First-principles data

| formula | space group | theory | remark | result | experiment |
|---|---|---|---|---|---|
| ErCuO2 | R-3m | HSE06 | 4f levels left out | calculated least direct gap 4.05 eV | - |
| IrPTe | Pbca | HSE06+D3 | - | calculated least direct gap 1.75 eV; density 10.82 g/cm³; energy above competing phases 50 meV/atom | - |
| triclinic V6Fe4Mg3O24 | P-1 | r²SCANh | - | calculated least direct gap 3.27 eV; density 3.59 g/cm³; energy above competing phases 3 meV/atom | - |
| cubic ScLa3O6 | Ia-3 | HSE06 | - | calculated least direct gap 4.17 eV | - |
| minrecordite (CaZnC2O6) | - | HSE06 | - | calculated least direct gap 7.11 eV | - |
| CaNb2O4 | Pbcm | r²SCANh | - | calculated least direct gap 2.35 eV; density 5.52 g/cm³; energy above competing phases -82 meV/atom | - |
| tetragonal MnMg4Te5 | I-4 | HSE06 | - | calculated least direct gap 3.28 eV; calculated band gap with spin-orbit coupling 3.06 eV | - |
| tetragonal ZnSrAsF | P4/nmm | HSE06 | - | calculated least direct gap 1.50 eV; density 5.28 g/cm³; energy above competing phases -4 meV/atom | - |
| AgHg2BS4 | Pmn21 | r²SCANh | - | calculated least direct gap 1.60 eV; calculated band gap with spin-orbit coupling 1.59 eV; density 6.49 g/cm³; energy above competing phases 27 meV/atom | - |
| Sr3CdO4 | Pm-3m | r²SCAN+rVV10 | - | calculated least direct gap 1.22 eV | - |
| orthorhombic PrScO3 (praseodymium scandium oxide) | Pnma | HSE06 | 4f levels left out | calculated least direct gap 6.11 eV | band gap = 4.74 eV |
| monoclinic TiCu2Se3 | C2/m | HSE06 | - | calculated least direct gap 1.19 eV; calculated band gap with spin-orbit coupling 0.94 eV; density 5.79 g/cm³; energy above competing phases 22 meV/atom | - |
| monoclinic PdHgP2O7 | C2/c | HSE06 | - | calculated least direct gap 3.53 eV | - |
| tetragonal AgPN2 | I-42d | HSE06 | - | calculated least direct gap 4.17 eV; calculated band gap with spin-orbit coupling 3.31 eV; density 6.30 g/cm³; energy above competing phases 144 meV/atom | - |
| tetragonal Sc2Ba3O5Cl2 | I4/mmm | HSE06+D3 | - | calculated least direct gap 5.44 eV; density 5.17 g/cm³; energy above competing phases -19 meV/atom | - |
| α-magnesium pyrovanadate | P21/c | HSE06 | - | calculated least direct gap 4.81 eV | - |
| rhombohedral Sc2O3 (scandium sesquioxide) | R-3c | PBE0 | - | calculated least direct gap 6.96 eV; density 3.94 g/cm³; energy above competing phases 40 meV/atom | Sc2O3 (Ia-3): band gap = 6.0 eV (approximate); Sc2O3 (cubic, Ia-3): density = 3.864 g/cm³ (298 K) |
| tetragonal YCs3F6 | I4/mmm | r²SCAN0 | - | calculated least direct gap 8.52 eV; density 3.97 g/cm³; energy above competing phases 81 meV/atom | - |
| monoclinic HfSe2S | P21/m | HSE06 | - | calculated least direct gap 1.47 eV | - |
| triclinic PdTeCl2 | P-1 | HSE06 | - | calculated least direct gap 1.84 eV | - |
| trigonal AgLaCaF6 | P3 | HSE06 | - | calculated least direct gap 5.65 eV | - |
| ZnInAlS4 | I-4 | HSE06 | - | calculated least direct gap 3.30 eV; calculated band gap with spin-orbit coupling 3.27 eV; density 3.46 g/cm³; energy above competing phases 1 meV/atom | - |
| columbite cadmium metaniobate | - | HSE06 | - | calculated least direct gap 3.37 eV; calculated band gap with spin-orbit coupling 3.37 eV; density 5.98 g/cm³; energy above competing phases 50 meV/atom | density = 5.93 g/cm³ (single crystal, 290 K) |
| rhombohedral Ge2Te3 | R-3 | HSE06+D3 | - | calculated least direct gap 1.19 eV; density 5.65 g/cm³; energy above competing phases 65 meV/atom | - |